DFT results

interstitial O near the SiO₂/4H-SiC interfaces on both polar faces, 0.6 Å past interface 2 into amorphous SiO₂ on the 4H-SiC(0001̄) C face, bonds to 2 Si when charged 0, to 2 Si when charged -2 | TASK (remark: one site in one model; includes a wider rearrangement of the stack; its rebonding leaves an atom further out short of a bond; the defect moves or rebonds away from this site; not converged with the cell's size; the same calculation in HSE06 missed its lab check) | spacing of the (q/q−1) and (q+1/q) charge transition levels, U_eff = ε(q/q−1) − ε(q+1/q), at q = -1 -0.27 eV